Computed values

When P incorporated on the Te sublattice (P_Te) in trigonal Cd2SeTe in P3m1, no. 156 (1 in every 9 substituted) is calculated with SevenNet-l3i5+D3(BJ) (machine-learned potential), the substitution energy E_sub is 1.0 eV.
We ran PBEsol on S incorporated on the Br sublattice (S_Br) in a sheet of LiO4Br (1 in every 4 substituted) (remark: doubtful) and found that its substitution energy E_sub is -6.1 eV.
We ran PET-OMat-S (machine-learned potential) on Cd incorporated on the Al sublattice (Cd_Al) (next to 4 As) in rhombohedral Al2PAs in R3m, no. 160 (1 in every 16 substituted) and found that its substitution energy E_sub is 1.5 eV.
When Ti substituting for Sc (site 1 of 3) in YSc3O6 in R3 (1 in 12) is calculated with PBEsol, the substitution energy E_sub is 2.1 eV.
When Ta incorporated on the W sublattice (Ta_W) in cubic tungsten trioxide in Im-3, no. 204 (1 in every 8 substituted) is calculated with PBE (remark: doubtful), the substitution energy E_sub is -0.8 eV.
When Ge incorporated on the Ga sublattice (Ge_Ga) (site 2 of 2) in orthorhombic Ga3AlAs4 in Pmm2, no. 25 (1 in every 12 substituted) is calculated with PBEsol, the substitution energy E_sub is 1.4 eV.
When Zn incorporated on the Sc sublattice (Zn_Sc) (site 5 of 5) in trigonal InSc5N5Sb in P3m1, no. 156 (1 in every 15 substituted) is calculated with r2SCAN+SOC (remark: doubtful: it includes the strain energy of another functional's geometry), the substitution energy E_sub is 4.2 eV.
When Ga incorporated on the Ti sublattice (Ga_Ti) (site 3 of 3) in tetragonal Ba2SrTi3O9 in P4mm, no. 99 (1 in every 6 substituted) is calculated with PBE, the substitution energy E_sub is 5.8 eV.
We ran PBEsol on Sb substituting for Se in Mg2Zn2S3Se in P3m1 (under +1.6% of biaxial strain in the (0001) plane (on the ordered crystal's own axes), 1 in 4) and found that its substitution energy E_sub is 2.4 eV.
When C incorporated on the N sublattice (C_N) in hexagonal W2AlN in P63/mmc, no. 194 (1 in every 8 substituted) is calculated with r2SCAN (remark: doubtful: it includes the strain energy of another functional's geometry), the substitution energy E_sub is 0.6 eV.
We ran optB88-vdW on Hf incorporated on the Sc sublattice (Hf_Sc) in cubic Sc4Ir7Si6 in Im-3m, no. 229 (1 in every 8 substituted) (remark: doubtful: it includes the strain energy of another functional's geometry) and found that its substitution energy E_sub is 0.2 eV.
When Cl incorporated on the S sublattice (Cl_S) (site 2 of 2) in monoclinic molybdenum sulfide selenide in C2/m, no. 12 (1 in every 8 substituted) is calculated with PBE (remark: doubtful: it includes the strain energy of another functional's geometry), the substitution energy E_sub is 1.2 eV.
When As incorporated on the S sublattice (As_S) in 2H-tungsten disulfide (+3% biaxial strain in the (0001) plane, 1/16 doping) is calculated with PET-MAD-S 1.6+D3(BJ) (machine-learned potential), the substitution energy E_sub is 1.7 eV.
We ran SevenNet-l3i5 (machine-learned potential) on N incorporated on the C sublattice (N_C) (site 1 of 5) in trigonal SnSi4C5 in P3m1, no. 156 (1 in every 20 substituted) and found that its substitution energy E_sub is -0.8 eV.
When Zn incorporated on the Li sublattice (Zn_Li) (site 1 of 2) in rhombohedral Li2TaNbO6 in R3, no. 146 (1 in every 8 substituted) is calculated with PBEsol, the substitution energy E_sub is 2.9 eV.
When Pb substituting for Ti in TiS in P-6m2 (1 in 18) is calculated with PET-OMat-S (machine-learned potential), the substitution energy E_sub is 5.0 eV.
When Pb incorporated on the Al sublattice (Pb_Al) in rhombohedral ZnAl in R-3m, no. 166 (1 in every 16 substituted) is calculated with PBE, the substitution energy E_sub is 1.2 eV.
We ran r2SCAN on In substituting for Sn in MoSnSi in P3212 (1 in 9) and found that its substitution energy E_sub is -0.1 eV.
We ran optB88-vdW on Ge incorporated on the In sublattice (Ge_In) in rhombohedral InGaO3 in R3c, no. 161 (1 in every 8 substituted) (remark: doubtful: it includes the strain energy of another functional's geometry) and found that its substitution energy E_sub is 1.2 eV.
We ran r2SCAN on Hf incorporated on the Zr sublattice (Hf_Zr) in B1 zirconium nitride (1 in every 16 substituted) and found that its substitution energy E_sub is 0.1 eV.
We ran MACE-MPA-0 (machine-learned potential) on Ge incorporated on the Sb sublattice (Ge_Sb) in rhombohedral Al2PSb in R3m, no. 160 (1 in every 7 substituted) and found that its substitution energy E_sub is 0.3 eV.
When Ta substituting for Zr in C15 ZrMo2 in Fd-3m (1 in 8) is calculated with revTPSS (remark: doubtful: it includes the strain energy of another functional's geometry), the substitution energy E_sub is 0.5 eV.
When O substituting for N (next to 2 Al and 4 Ga) in Al2GaN3 in I4/mmm (1 in 15) is calculated with r2SCAN (remark: doubtful: it includes the strain energy of another functional's geometry), the substitution energy E_sub is -0.5 eV.
We ran optB86b-vdW on Ir incorporated on the Nb sublattice (Ir_Nb) (site 1 of 2) in tetragonal magnesium niobate in P-421m, no. 113 (1 in every 8 substituted) (remark: doubtful: it includes the strain energy of another functional's geometry) and found that its substitution energy E_sub is 8.0 eV.
We ran PBE on Ga on a lattice site (Ga_Al) in aluminum (1 in every 27 substituted) and found that its substitution energy E_sub is 0.1 eV.
When Cr incorporated on the Nb sublattice (Cr_Nb) in trigonal WNbS2Se2 in P3m1, no. 156 (1 in every 4 substituted) is calculated with PET-OMat-S (machine-learned potential) (remark: doubtful: it includes the strain energy of another functional's geometry), the substitution energy E_sub is 1.0 eV.
We ran PBEsol on Sn substituting for Pb in PdPb2 in I4/mcm (1 in 16) (remark: doubtful: it includes the strain energy of another functional's geometry) and found that its substitution energy E_sub is -0.3 eV.
We ran MACE-MPA-0+D3(BJ) (machine-learned potential) on Re incorporated on the Mo sublattice (Re_Mo) in 2H-molybdenum disulfide (1 in every 8 substituted) and found that its substitution energy E_sub is 1.3 eV.
We ran PBEsol on In incorporated on the Zn sublattice (In_Zn) in zinc-blende ZnS in F-43m, no. 216 (1 in every 16 substituted) and found that its substitution energy E_sub is 1.9 eV.
We ran PBEsol on Re incorporated on the Mo sublattice (Re_Mo) in orthorhombic W2MoSi6 in C222, no. 21 (1 in every 4 substituted) and found that its substitution energy E_sub is 1.3 eV.
When C substituting for N (site 4 of 6) in InAlN2 in Cm (1 in 18) is calculated with revPBE+D3(BJ) (remark: doubtful: it includes the strain energy of another functional's geometry), the substitution energy E_sub is 3.8 eV.
When Li incorporated on the Zn sublattice (Li_Zn) in orthorhombic Mg3ZnO4 in Cmmm, no. 65 (1 in every 4 substituted) is calculated with PET-OMat-S (machine-learned potential), the substitution energy E_sub is -0.3 eV.